At the vdW-DF-cx level, a sheet of NiGa2S4 [P-3m1] (1 layer) (remark: not the ground state; doubtful: the cell isn't fully relaxed) shows a net moment of 0.20 μB per atom.

At the DFT-PBE level, the BaSrCuO₃ (100) surface [Pmmn, #59] (7.4 Å film) (remark: doubtful) shows a net moment of 0.00 μB per atom.